Calculated properties

## Sr$_{2}$Cu$_{3}$O$_{4}$Cl$_{2}$ [I4/mmm, No. 139]
r²SCAN+U results
average volume of strontium atoms by Bader partitioning: 17.8 Å3
average volume of copper atoms by Bader partitioning: 11.8 Å3
average volume of oxygen atoms by Bader partitioning: 13.2 Å3
average volume of chlorine atoms by Bader partitioning: 32.6 Å3

## Ba$_{2}$Ag$_{4}$GaSn$_{3}$ [P$\bar{4}$m2, No. 115]
r²SCAN results
average volume of barium atoms by Bader partitioning: 27.7 Å3
average volume of silver atoms by Bader partitioning: 24.5 Å3
average volume of gallium atoms by Bader partitioning: 22.6 Å3
average volume of tin atoms by Bader partitioning: 28.2 Å3

## Ba2CeGaS5 [Cmc21]
r²SCAN+rVV10 results
average volume of barium atoms by Bader partitioning: 26.1 Å3
average volume of cerium atoms by Bader partitioning: 20.2 Å3
average volume of gallium atoms by Bader partitioning: 13.1 Å3
average volume of sulfur atoms by Bader partitioning: 31.3 Å3

## Ca$_{8}$Rh$_{2}$Au$_{3}$ [Cmmm, No. 65]
r²SCAN results
average volume of calcium atoms by Bader partitioning: 16.2 Å3
average volume of rhodium atoms by Bader partitioning: 47.9 Å3
average volume of gold atoms by Bader partitioning: 40.6 Å3

## Mg$_{18}$Al$_{11}$ [Cm, No. 8]
r²SCAN results
average volume of magnesium atoms by Bader partitioning: 8.8 Å3
average volume of aluminum atoms by Bader partitioning: 37.4 Å3

## Ba$_{2}$NiCuP$_{2}$ [P$\bar{6}$m2, No. 187]
r²SCAN results
average volume of barium atoms by Bader partitioning: 25.8 Å3
average volume of nickel atoms by Bader partitioning: 17.0 Å3
average volume of copper atoms by Bader partitioning: 16.7 Å3
average volume of phosphorus atoms by Bader partitioning: 25.4 Å3

## TlLaSn$_{2}$Cl$_{8}$ [P$\bar{1}$, No. 2]
r²SCAN+rVV10 results
average volume of thallium atoms by Bader partitioning: 32.8 Å3
average volume of lanthanum atoms by Bader partitioning: 21.2 Å3
average volume of tin atoms by Bader partitioning: 25.8 Å3
average volume of chlorine atoms by Bader partitioning: 32.9 Å3

## CaAuZn$_{2}$ [Cmcm, No. 63]
r²SCAN results
average volume of calcium atoms by Bader partitioning: 14.2 Å3
average volume of gold atoms by Bader partitioning: 28.3 Å3
average volume of zinc atoms by Bader partitioning: 19.1 Å3

## ScZr$_{3}$Al$_{8}$ [P3m1, No. 156]
r²SCAN results
average volume of scandium atoms by Bader partitioning: 12.3 Å3
average volume of zirconium atoms by Bader partitioning: 17.6 Å3
average volume of aluminum atoms by Bader partitioning: 18.3 Å3

## Ca3CeTh2As6 [C2/m]
r²SCAN+rVV10 results
average volume of calcium atoms by Bader partitioning: 14.4 Å3
average volume of cerium atoms by Bader partitioning: 20.5 Å3
average volume of thorium atoms by Bader partitioning: 22.9 Å3
average volume of arsenic atoms by Bader partitioning: 35.6 Å3

## Na3V3O8 [C2/m]
r²SCAN+U results
average volume of sodium atoms by Bader partitioning: 8.6 Å3
average volume of vanadium atoms by Bader partitioning: 7.7 Å3
average volume of oxygen atoms by Bader partitioning: 15.9 Å3

## RaSr$_{3}$Zr$_{4}$O$_{12}$ [Amm2, No. 38]
r²SCAN results
average volume of radium atoms by Bader partitioning: 24.1 Å3
average volume of strontium atoms by Bader partitioning: 16.9 Å3
average volume of zirconium atoms by Bader partitioning: 9.9 Å3
average volume of oxygen atoms by Bader partitioning: 14.3 Å3

## FrH$_{2}$PO$_{2}$ [Pnma, No. 62]
r²SCAN results
average volume of francium atoms by Bader partitioning: 42.6 Å3
average volume of hydrogen atoms by Bader partitioning: 12.8 Å3
average volume of phosphorus atoms by Bader partitioning: 5.2 Å3
average volume of oxygen atoms by Bader partitioning: 21.4 Å3

## CaAg$_{2}$Ga$_{6}$ [Immm, No. 71]
r²SCAN results
average volume of calcium atoms by Bader partitioning: 15.4 Å3
average volume of silver atoms by Bader partitioning: 19.5 Å3
average volume of gallium atoms by Bader partitioning: 20.8 Å3

## Mg$_{3}$NiRu$_{2}$Sn$_{3}$ [P$\bar{6}$2m, No. 189]
r²SCAN results
average volume of magnesium atoms by Bader partitioning: 5.7 Å3
average volume of nickel atoms by Bader partitioning: 22.4 Å3
average volume of ruthenium atoms by Bader partitioning: 22.8 Å3
average volume of tin atoms by Bader partitioning: 23.1 Å3

## Mg$_{2}$Pd$_{9}$Au [P4/mmm, No. 123]
r²SCAN results
average volume of magnesium atoms by Bader partitioning: 5.3 Å3
average volume of palladium atoms by Bader partitioning: 17.3 Å3
average volume of gold atoms by Bader partitioning: 17.2 Å3

## Ba2PdPt2 [Immm]
r²SCAN results
average volume of barium atoms by Bader partitioning: 25.3 Å3
average volume of palladium atoms by Bader partitioning: 24.1 Å3
average volume of platinum atoms by Bader partitioning: 25.7 Å3

## CaLa$_{4}$Ag$_{5}$ [P4/mmm, No. 123]
r²SCAN results
average volume of calcium atoms by Bader partitioning: 15.6 Å3
average volume of lanthanum atoms by Bader partitioning: 24.9 Å3
average volume of silver atoms by Bader partitioning: 31.6 Å3

## Cu$_{5}$Si$_{2}$Se$_{7}$ [C2, No. 5]
r²SCAN results
average volume of copper atoms by Bader partitioning: 14.8 Å3
average volume of silicon atoms by Bader partitioning: 9.8 Å3
average volume of selenium atoms by Bader partitioning: 27.8 Å3

## CsCl-type EuCd
r²SCAN results
average volume of europium atoms by Bader partitioning: 23.8 Å3
average volume of cadmium atoms by Bader partitioning: 35.9 Å3

## ScZr$_{12}$In$_{3}$ [P4/mmm, No. 123]
r²SCAN results
average volume of scandium atoms by Bader partitioning: 13.3 Å3
average volume of zirconium atoms by Bader partitioning: 21.9 Å3
average volume of indium atoms by Bader partitioning: 28.8 Å3

## K3NdSi2O7 [P63/mcm]
r²SCAN results
average volume of potassium atoms by Bader partitioning: 20.2 Å3
average volume of neodymium atoms by Bader partitioning: 16.9 Å3
average volume of silicon atoms by Bader partitioning: 2.8 Å3
average volume of oxygen atoms by Bader partitioning: 17.8 Å3

## Na$_{2}$PdCl$_{4}$ (disodium tetrachloropalladate) [P4/ncc, No. 130]
r²SCAN results
average volume of sodium atoms by Bader partitioning: 9.5 Å3
average volume of palladium atoms by Bader partitioning: 19.6 Å3
average volume of chlorine atoms by Bader partitioning: 31.5 Å3

## Rb3TaPo2S2 [Fmm2]
r²SCAN+rVV10 results
average volume of rubidium atoms by Bader partitioning: 30.8 Å3
average volume of tantalum atoms by Bader partitioning: 17.6 Å3
average volume of polonium atoms by Bader partitioning: 59.0 Å3
average volume of sulfur atoms by Bader partitioning: 41.5 Å3

## Y7Rh6Sn23 [P-3m1]
r²SCAN results
average volume of yttrium atoms by Bader partitioning: 16.5 Å3
average volume of rhodium atoms by Bader partitioning: 21.5 Å3
average volume of tin atoms by Bader partitioning: 25.7 Å3

## CsKTl$_{2}$Cl$_{4}$ [P2/m, No. 10]
r²SCAN+rVV10 results
average volume of cesium atoms by Bader partitioning: 37.2 Å3
average volume of potassium atoms by Bader partitioning: 22.7 Å3
average volume of thallium atoms by Bader partitioning: 33.3 Å3
average volume of chlorine atoms by Bader partitioning: 36.3 Å3

## rock salt mercury(II) telluride
r²SCAN+rVV10 results
average volume of mercury atoms by Bader partitioning: 24.3 Å3
average volume of tellurium atoms by Bader partitioning: 30.9 Å3

## PrAlSi$_{2}$ [P$\bar{3}$m1, No. 164]
r²SCAN results
average volume of praseodymium atoms by Bader partitioning: 21.4 Å3
average volume of aluminum atoms by Bader partitioning: 8.3 Å3
average volume of silicon atoms by Bader partitioning: 27.5 Å3

## Ba3PTe [P21/m]
r²SCAN+rVV10 results
average volume of barium atoms by Bader partitioning: 39.0 Å3
average volume of phosphorus atoms by Bader partitioning: 44.6 Å3
average volume of tellurium atoms by Bader partitioning: 56.9 Å3

## ScVCo$_{2}$Sb$_{2}$ [Pmn2$_{1}$, No. 31]
r²SCAN results
average volume of scandium atoms by Bader partitioning: 10.8 Å3
average volume of vanadium atoms by Bader partitioning: 11.4 Å3
average volume of cobalt atoms by Bader partitioning: 15.4 Å3
average volume of antimony atoms by Bader partitioning: 24.8 Å3

## Ta$_{2}$P$_{3}$Se$_{8}$ [Pbam, No. 55]
r²SCAN+rVV10 results
average volume of tantalum atoms by Bader partitioning: 12.6 Å3
average volume of phosphorus atoms by Bader partitioning: 17.5 Å3
average volume of selenium atoms by Bader partitioning: 28.0 Å3

## BaPdPtGa$_{3}$ [Cmcm, No. 63]
r²SCAN results
average volume of barium atoms by Bader partitioning: 28.5 Å3
average volume of palladium atoms by Bader partitioning: 22.8 Å3
average volume of platinum atoms by Bader partitioning: 28.9 Å3
average volume of gallium atoms by Bader partitioning: 19.3 Å3